r²SCAN+rVV10 run on a bilayer of GaSe-type GaInTe2 (Te-Ga-In-Te from the bottom) in AbbA AccA stacking, sites lettered from the bottom, anions in capitals (remark: not checked against measurements) finished: energy difference from the AbbA BaaB stacking = 88.37 meV per unit cell, d_int (distance between the layers' facing atomic planes) = 4.276 angstrom, out-of-plane potential difference (top minus bottom, in vacuum) = -208.3 mV